## Rb₂SrMgBr₆ [P2₁/c]
HSE06 hybrid DFT results
calculated band gap: 5.55 eV

## SrGaZr₂N₄ [Cmcm]
r2SCAN meta-GGA results
daylight through a 10 nm film: 58 %
width of hyperbolic range: 0.98 eV
mean interband ε2 from 800 to 2500 nm: 1.8

## TiV₃S₈ [P6₃mc]
HSE06 hybrid DFT results
calculated least direct gap: 0.36 eV

## LiTbCu₂P₂ [P3̄m1]
r2SCAN meta-GGA results
resistivity times mean free path along worst axis: 85.6 ×10⁻¹⁶ Ω m²

## Sr₂TaPt₇P₃ [I4̄m2]
r2SCAN meta-GGA results
permittivity at 633 nm (ε1): 3.6
permittivity at 633 nm (ε2): 19

## Mg₂Rh₃Al [Cmmm]
r2SCAN meta-GGA results
states at the Fermi level: 0.35 per eV per atom

## Cs₂KUF₈ [I4̄m2]
r²SCAN+U results
net magnetic moment: 0.08 μB per atom

## FrScO₂ [Pna2₁]
HSE06 hybrid DFT results
calculated least direct gap: 4.61 eV
calculated band gap with spin-orbit coupling: 4.60 eV
calculated least direct gap with spin-orbit coupling: 4.60 eV

## CaPt2Al3 [C2/m]
r2SCAN meta-GGA results
electrons per atom (filled shells, Pt 5d): 9.1
band centre from the Fermi level (filled shells, Pt 5d): -4.14 eV
electrons per atom (filled shells, Al 3p): 2.2
band centre from the Fermi level (filled shells, Al 3p): -3.73 eV

## K₃PmY₂S₆ [C2/m]
r²SCAN+rVV10 results
mean electron effective mass: 0.57 electron masses

## Sc₅Pt₄Cu [P4/mmm]
r2SCAN meta-GGA results
permittivity at 633 nm (ε1): -6.5
permittivity at 633 nm (ε2): 6.4

## Tl2FeSbO6 [P1]
HSE06 hybrid DFT results
sizes of the largest moments within atomic spheres (Fe): 3.45 μB
sizes of the largest moments within atomic spheres (Tl): 0.15 μB
sizes of the largest moments within atomic spheres (O): 0.12 μB

## La₆CoIn₂ [C2/m]
r2SCAN meta-GGA results
permittivity at 633 nm (ε1): -2.6
permittivity at 633 nm (ε2): 19

## Hf2NiAsP [P63/mmc]
r2SCAN meta-GGA results
nearest neighbours (Ni–As): 2.22 Å
nearest neighbours (Hf–P): 2.60 Å

## La₂Pd₅Zn₅ [Pmmm]
r2SCAN meta-GGA results
mean Bader basin volume (La): 22.0 Å³
mean Bader basin volume (Pd): 19.4 Å³
mean Bader basin volume (Zn): 15.2 Å³

## LuSc₂N₃ [P3̄m1]
r2SCAN meta-GGA results
distance to the next valence band: 0.00 eV

## YFeCuGe₂ [I4̄m2]
r2SCAN meta-GGA results
quadrupole coupling size (Cu): 3.64 MHz
highest NQR line (Cu): 1.87 MHz
field gradient Vzz (Ge): 7.61 ×10²¹ V/m²
field gradient's asymmetry (Ge): 0.71
quadrupole coupling size (Ge): 36.1 MHz
highest NQR line (Ge): 5.76 MHz

## Nb₂PdS₆ [C2/m]
r²SCAN+rVV10 results
absorption of a small sphere in water (400 to 700 nm): 7.6 μm²/μm³
absorption of a small sphere in water (700 to 1350 nm): 3.8 μm²/μm³

## LuB12 [Fm-3m]
r2SCAN meta-GGA results
mean Bader basin volume (Lu): 12.0 Å³
mean Bader basin volume (B): 7.6 Å³

## Sr10(AsO4)6S [P-3]
r2SCAN meta-GGA results
field gradient Vzz (As): 1.63 ×10²¹ V/m²
field gradient's asymmetry (As): 0.92
quadrupole coupling size (As): 12.3 MHz
highest NQR line (As): 6.96 MHz
field gradient Vzz (S): 4.12 ×10²¹ V/m²
field gradient's asymmetry (S): 0.00

## PtCu₂Al₆ [Immm]
r2SCAN meta-GGA results
remark: metallic, and in good metals electrons carry most of the heat
bulk over shear modulus: 2.08
longitudinal sound speed: 5.89 km/s
transverse sound speed: 3.19 km/s
mean sound speed: 3.56 km/s
Debye temperature: 418 K
minimum lattice thermal conductivity: 1.1 W/(m K)

## Ca8Bi4H2O [I4/mmm]
r²SCAN+rVV10 results
formation energy: -1.33 eV per atom

## TiO(SeO4) [Pnma]
r2SCAN meta-GGA results
calculated least direct gap slope with log volume: -1.82 eV
hydrostatic bulk modulus: 86.3 GPa

## RbCoNpN₃ [P1̄]
r2SCAN meta-GGA results
volume: 17.8 Å³ per atom

## Cs₂Tl₃Pb [C2/c]
r2SCAN meta-GGA results
formation energy: -0.20 eV per atom

## ZnZr₆N₃ [P2₁/m]
r2SCAN meta-GGA results
nearest neighbours (Zr–N): 2.18 Å
nearest neighbours (Zn–Zr): 2.69 Å

## monoclinic CeTaO4 [P21/c]
r²SCAN+U results
sizes of spin moments (with spin-orbit coupling, Ce): 0.93 μB
net spin moment (with spin-orbit coupling): 0.99 μB per formula unit

## Ca₂Ga₂Se₂S₃ [P3̄m1]
r²SCAN+rVV10 results
quadrupole coupling size (Ga): 30.7 MHz
highest NQR line (Ga): 15.3 MHz
field gradient Vzz (Se): -19.9 ×10²¹ V/m²
field gradient's asymmetry (Se): 0.00

## Ta3Ir4Ga [Pmmm]
r2SCAN meta-GGA results
states at the Fermi level per eV per atom of its element (Ta 5d): 0.89
states at the Fermi level per eV per atom of its element (Ir 5d): 0.38
states at the Fermi level per eV per atom of its element (Ga 4s): 0.022
states at the Fermi level per eV per atom of its element (Ga 4p): 0.19

## VCoRhGa [F4̄3m]
r2SCAN meta-GGA results
absorption of a small sphere in water (400 to 700 nm): 6.8 μm²/μm³
absorption of a small sphere in water (700 to 1350 nm): 3.1 μm²/μm³

## SrNi₂Ga₉ [P6/mmm]
r2SCAN meta-GGA results
interband ε2 (0.5 eV): 95
interband ε2 (0.75 eV): 52
interband ε2 (1 eV): 38
interband ε2 (1.25 eV): 49
interband ε2 (1.5 eV): 55
interband ε2 (2 eV): 34

## V₃Cr₂Fe [P4/mmm]
r2SCAN meta-GGA results
states at the Fermi level: 0.45 per eV per atom